{"formula": "monoclinic HfO2", "case": "point defect Ni_{Hf}, charge +1, spin 1/2, about C1 symmetry, nucleus: O with 3 Hf at 2.03 to 2.16 Å, 3.01 Å from the atom with the most spin", "xc": "r2SCAN on HSE06 geometries", "remark": "a lower, rearranged state exists; the ground state is unsure; in a test radical the isotropic part was over 25% off the all-electron value", "isotropic ¹⁷O hyperfine coupling a [MHz]": -4.27, "axial ¹⁷O hyperfine coupling b (A∥ = a + 2b) [MHz]": -4.64}
{"formula": "low quartz (SiO2)", "case": "(O_{i} + O_{i}) complex, charge -1, spin 1/2, about C1 symmetry, nucleus: O with 2 Si at 1.60 to 1.61 Å, 2.63 Å from the atom with the most spin", "xc": "DD-PBE0 on HSE06 geometries", "isotropic ¹⁷O hyperfine coupling a [MHz]": -3.96, "axial ¹⁷O hyperfine coupling b (A∥ = a + 2b) [MHz]": -1.19, "quadrupole coupling eQVzz/h of ¹⁷O [MHz]": -5.84, "net spin on the atom (in its Voronoi cell) [electrons]": 0.005}